Computed values

Compound, System, Functional, Remark, "Core-level O 1s binding energy (from the vacuum level of the adsorbate-free surface, calibrated to one measured line) [eV]", Core-level O 1s binding-energy shift (relative to the substrate's own line) [eV]
OH-terminated α-cristobalite SiO2(101) bearing 4.9 single Si–OH groups per square nanometer, "O atom (in H5HfO3Si; bonded to Si and Hf) of the adsorbed product of the step Hf-O-H* + SiH3(NiPr2) → Hf-O-SiH3* + HNiPr2 (earlier: HfCl4 binds at O-H and loses Cl as HCl, then H2O replaces the grafted group's Cl with OH, releasing HCl (three times)), θ = 0.61 nm⁻²", PBEsol ΔSCF on r2SCAN+rVV10 geometries, "its lab check passed, but had no case like this; the product may have lower forms", 537.21, -0.74